DFT results

Calculations on the reaction O-H* + O-SiH3* → (O)2SiH2* + H2 (later ligand exchange; following O-H* + SiH3(NiPr2) → O-SiH3* + HNiPr2; the grafted Si is bonded to one O of the surface) on non-crystalline SiO2 with 4.1 surface OH per nm² (surface supercell of 1.45 nm²) with transition-state theory on RPBE//r2SCAN+rVV10 (remark: r2SCAN+rVV10 missed its lab check on barriers; one patch of a glass that a learned potential made) yield a log10 of the rate constant in s⁻¹ at 100 °C of -5.6, a log10 of the rate constant in s⁻¹ at 200 °C of -2.1, a log10 of the rate constant in s⁻¹ at 300 °C of 0.1 and a log10 of the rate constant in s⁻¹ at 400 °C of 1.7.

With PBEsol (partly with r2SCAN force constants) + T-matrix and Boltzmann transport, we obtain for the point defect N_C in diamond (C) (BTE-RTA, T = 300 K, q = -1, n_def = 1e20 cm⁻³, carrier-phonon scattering not included) (remark: the same calculation in r2SCAN missed its lab check on dopants that give free carriers; from a small supercell, whose images affect the defect strongly) a phonon frequency f_50 at 50% of the accumulated κph of 7.2 THz and a phonon mean free path ℓ at which the normalised accumulated κ is 50% of 1100 nm.